First-principles data

With r²SCAN, we obtain for AgRh₂La₂ (P4/mbm) a width of hyperbolic range of 0.00 eV and a mean interband ε2 from 800 to 2500 nm of 32.